First-principles data

Q: What does PET-OMAD-S (machine-learned potential) give for cubic WVNbTi [F-43m, #216]?
A: The bulk modulus is 170 GPa.

Q: What does GGA-PBEsol give for tetragonal AgNiLa2 [P4/mmm, #123]?
A: The density of states within about 0.2 eV of the Fermi level is 1.094 states/eV per atom, the mean Fermi velocity is 3.622 10⁵ m/s, the shear modulus (Hill average) is 12.35 GPa, the Young's modulus (Hill average) is 34.76 GPa, the elastic constant C11 is 86.28 GPa and the elastic constant C12 is 53.01 GPa.

Q: What does r2SCAN meta-GGA give for L10 IrTa (uniaxial strain ε = +1.5% along [100])?
A: The lowest optical phonon at the zone centre (negative if imaginary) is 121.2 cm⁻¹.

Task: estimate the GGA-PBEsol result for Ca6SnS8 [Fm-3m].
Answer: volume 23.6 Å³ per atom

Task: estimate the GGA-PBEsol result for Li2CdSiSe4 [I-4] (-2.4% uniaxial strain along [100]).
Answer: lowest optical phonon at the zone centre (negative if imaginary) 51.46 cm⁻¹

Task: estimate the WC result for B1 HfC (+3% isotropic strain within the (111) plane).
Answer: lowest optical phonon at the zone centre (negative if imaginary) 381.0 cm⁻¹

Task: estimate the r2SCAN+SOC result for YRuIr [Imma] (-1.5% biaxial strain in the (001) plane).
Answer: density of states within about 0.2 eV of the Fermi level 0.918 states/eV per atom, energy relative to the unstrained cell 5.518 meV/atom and mean in-plane stress, positive in tension -3.288 GPa

Q: What does HSE06 hybrid DFT give for rhombohedral TaAlSn2O6 [R-3, #148]?
A: The calculated smallest direct gap is 2.758 eV, the hole mass (harmonic mean over directions) is 0.428 m_e, the shear modulus (Hill average) is 86.97 GPa, the Young's modulus (Hill average) is 217.0 GPa, the elastic constant C11 is 284.1 GPa and the elastic constant C12 is 92.34 GPa.

Q: What does LDA (VWN) give for BaAg2Si2 [I4/mmm] (-1% biaxial strain in the (110) plane)?
A: The calculated band gap is 0.00 eV.

Q: What does r2SCAN meta-GGA give for HgSnSe [Cmme] (-1% biaxial strain in the (001) plane)?
A: The density of states within about 0.2 eV of the Fermi level is 0.127 states/eV per atom.

Task: estimate the r2SCAN meta-GGA result for tetragonal Al6P5As [P-4m2, #115] (uniaxial strain ε = +0.8% along [001]).
Answer: lattice constant a 3.885 Å, lattice constant c 16.64 Å, density 2.591 g/cm³, mean distance to the nearest neighbour 2.382 Å, shortest distance from As to its first shell of neighbours 2.433 Å and longest distance from As to its first shell of neighbours 2.433 Å

Task: estimate the r2SCAN meta-GGA result for tetragonal Al2Co [P4/mmm, #123].
Answer: formation energy -0.37 eV per atom

Q: What does WC give for rhombohedral HfMnBr6 [R-3, #148] (remark: doubtful)?
A: The electron effective mass is 1.05 electron masses.

Task: estimate the SOGGA result for hexagonal Nb4B2SnSe [P-6m2, #187].
Answer: density of states within about 0.2 eV of the Fermi level 0.400 states/eV per atom

Task: estimate the TM result for rhombohedral Ni3PtO6 [R3, #146].
Answer: magnetic moment 0.00 μB per atom

Task: estimate the HISS result for tetragonal GaZn2Au [P4/mmm, #123].
Answer: lowest optical phonon at the zone centre (negative if imaginary) 71.41 cm⁻¹

Q: What does HSE06 hybrid DFT give for MgIn2SeSTe2 [P1]?
A: The calculated band gap is 1.92 eV.

Q: What does r2SCAN meta-GGA give for cubic PbRhTiLi [F-43m, #216]?
A: The volume is 16.1 Å³ per atom.

Task: estimate the HSE06 hybrid DFT result for zinc blende InP.
Answer: calculated band gap 1.39 eV
When it is measured, the band gap is 1.42 eV (zincblende, direct).

Q: What does r2SCAN+rVV10+SOC give for orthorhombic ZrRb2ClI2Br3 [Fmm2, #42] (remark: doubtful: the cell and its end members may not have kept one structure)?
A: The energy of mixing from Rb2ZrClBr5 and Rb2ZrClI5 in the I4mm structure is 3.972 meV/atom.

Task: estimate the HSE06 hybrid DFT result for ε-Ag3Sn [Pmmn] (+1.5% uniaxial strain along [010]).
Answer: calculated band gap 0.00 eV
Experimentally, unstrained Ag3Sn (Pmmn) has a band gap of 0 eV (a metal, no gap).

Task: estimate the r2SCAN meta-GGA result for AgAlGeS4 [I-4].
Answer: calculated band gap 2.42 eV

Task: estimate the optB86b-vdW result for RuPdSi2 [Pmc21].
Answer: formation energy -0.58 eV per atom

Task: estimate the r2SCAN meta-GGA result for orthorhombic MnEuSbF [Pmmn, #59] (under 1.5 GPa pressure) (remark: without LO-TO splitting).
Answer: highest zone-center phonon 266 cm⁻¹